First-principles data

Task: estimate the DFT-r2SCAN result for RhS2 [Pa-3].
Answer: mean phonon frequency (Rh) 142 cm-1 and mean phonon frequency (S) 265 cm-1

Task: estimate the r2SCAN+rVV10 result for CrS4V [P-6m2, #187].
Answer: mean phonon frequency (Cr) 276 cm-1, mean phonon frequency (V) 278 cm-1 and mean phonon frequency (S) 280 cm-1

Q: What does r2SCAN+rVV10 give for Al2As6Sr5 [Pbam, #55]?
A: The mean phonon frequency (Sr) is 116 cm-1, the mean phonon frequency (Al) is 257 cm-1 and the mean phonon frequency (As) is 142 cm-1.

Task: estimate the DFT-r2SCAN result for MoZn6 [Fm-3m, #225].
Answer: mean phonon frequency (Mo) 201 cm-1 and mean phonon frequency (Zn) 139 cm-1